Simulation summary

Within r²SCAN ΔSCF on r²SCAN+rVV10 geometries, a surface Zr atom (bonded to 6 O, and to Cl of the adsorbate; 1.6 Å below the adsorbate-free surface's top heavy atom; one of 2 alike) beside the adsorbed product of the step O-H* + BCl3 → O-BCl2* + HCl on (-111)-oriented monoclinic ZrO2 after surface hydroxylation (4.5 × 10¹⁴ OH/cm² in bridging sites) (surface coverage 0.75 nm⁻²) (remark: its lab check passed, but had no case like this; its calibration, in a metal, may not carry over; the product may have lower forms; less sure for a transition metal in a compound) is found to have a core-level Zr 3d5/2 binding energy (from the vacuum level of the adsorbate-free surface, calibrated to one measured line) of 186.18 eV.